Within GGA-PBEsol, the coincidence interface of Rh(111) with Si-terminated 3C-SiC(111) (lattices matched 4:3 by surface cells, in-plane rotation 30°, SiC lattice strained to fit by 0.7% and 0.7%) (remark: not checked against measurements; an idealized interface) is found to have a work of separation for cleavage within the Rh, with its interfacial layer left attached of 4.29 J/m^2.
the coherent interface of Rh(111) with Ru(0001) (matched at 1:1 surface cells, rotated by 0°, Ru strained by -0.6% and -0.6%) was studied in r2SCAN meta-GGA (remark: not checked against measurements; an idealized interface), where its work of separation for cleavage within the Rh, with its interfacial layer left attached equals 4.34 J/m^2.
the coincidence interface of Rh(111) with Ti(0001) (matched at 16:13 surface cells, rotated by 13.9°, Ti strained by 1.6% and 1.6%) was studied in r2SCAN meta-GGA (remark: not checked against measurements; an idealized interface), where its work of separation for cleavage within the Rh, with its interfacial layer left attached equals 3.25 J/m^2.